Computed values

At the TM level, trigonal Mo2 Se4 Te2 V1 (space group P3m1, trigonal) (lattice parameters set to NbMo₂Se₄Te₂ values) shows a magnetic moment per atom of 0.11 μB per atom.